First-principles data

According to r2SCAN+rVV10, the reaction Mo(MeCp)(CO)2(NO) → Mo(MeCp)(CO)(NO)* + CO (Mo(MeCp)(CO)2(NO) = dicarbonyl(methylcyclopentadienyl)(nitrosyl)molybdenum) on hydroxylated monoclinic ZrO2(-111), with 4.5 bridging OH per nm² (1.33 nm² cell) (remark: this method missed its lab check on barriers; a lower path may exist) has an activation energy Ea referenced to the adsorbed state of 0.96 eV and a transition-state level, with the zero of energy at the separated reactants of -0.12 eV.
According to r2SCAN+rVV10//rev-vdW-DF2, the Si₃H₈ adsorbate on a Ni/Si-terminated NiSi(010) slab (bulk axes b < a < c) (remark: the same calculation in rev-vdW-DF2 missed its lab check; an adsorbate has partly split; some starts fell apart, so it may be short-lived) has a chemisorption or physisorption energy (negative if bound) of -1.88 eV and an E_f (vs. SiH₄(g), H₂(g)) of -1.70 eV.
According to DD-PBE0 on HSE06 geometries, the Ga_Zn–Oᵢ center in ZnGaInO₄ (No. 10) (Ga and Zn ordered in rows, charge 0, spin 1/2, about C1 symmetry, nucleus: O with 2 Ga at 1.82 to 1.88 Å and 1 Zn at 2.05 Å, 2.42 Å from the atom with the most spin) (remark: this charge is never the stable one) has a ¹⁷O hyperfine coupling (Axx + Ayy + Azz)/3 of -23.5 MHz, an anisotropic ¹⁷O hyperfine coupling constant b (A∥ = a + 2b) of -5.70 MHz, an oxygen-17 quadrupole coupling constant (QCC) of 4.14 MHz and a Voronoi atomic spin population ρ of 0.032 electrons.
At the rev-vdW-DF2 with HSE06 band edges level, O_Te in rhombohedral Sb₂Te₃ (No. 166) (6c site, 3 antimony neighbours, average distance 3.00 Å, chemical potentials fixed at the pure-element values) (remark: an unsure finite-size correction; a lower state may be missing; not checked against measurements) shows a formation energy (EF = Eg/2) of -0.88 eV and a favored charge state for the Fermi level at the gap center of 0.00 e.
At the rev-vdW-DF2 level, SiMe2(NMe2)2 adsorbed on Ir(111), with a quarter layer of O in fcc hollows (2×2) (molecular adsorption, coverage 0.98 nm⁻²) shows a minimum H-Ir distance between adsorbate H and surface Ir of 1.91 Å.
According to r2SCAN+rVV10, wurtzite AlN with Dy on 33.3% of the cation sites (stress-free, one quasi-random Al32Dy16N48 cell, lowest unconstrained path found for polarization reversal in 48 formula units) (remark: not checked against measurements) has a ferroelectric switching energy barrier of 31.7 meV per formula unit.
At the r2SCAN+rVV10 level, a gain peak (mostly the antisymmetric C-H stretch of CH3 bonded to N; the 3rd highest in wavenumber of 3 such) in the infrared difference spectrum (after less before, reacting groups only, field normal to the surface, 20 cm-1 line width) of the step O-H* + Hf(NMe2)4 → O-Hf(NMe2)3* + HNMe2 on (OH + H)/Ge(100)-(2×1) with one pair on every dimer and all pairs oriented alike along the row (1.3 nm² supercell) (remark: not checked against measurements; this method's intensities are noisy on Si and Ge, and weak ones by twofold or more; the product may have lower forms) shows a height-matched single-line IR intensity gained per simulation cell of 44 km/mol.
According to r2SCAN+rVV10, the reaction OH* + Hthd → thd* + H2O (Hthd = 2,2,6,6-tetramethyl-3,5-heptanedione (enol)) on methylated a-SiO₂ (SiOCH model) with 2.8 Si-CH₃ and 1.4 OH per nm² (1.45 nm² surface unit cell) (remark: not checked against measurements; one patch of a glass that a learned potential made; the slab may have a lower form) has a reaction energy to the fully separated products, referenced to the separated reactants of -0.09 eV.